First-principles data

crystal, symmetry, theory, calculated widest DOS gap near the Fermi level EF [eV], calculated E_LUMO − E_HOMO [eV]
Sn3S2Se4, P-3m1, LDA, 0.500, 0.500
ordered AlP0.75As0.25, Amm2, rSCAN, 1.668, 1.668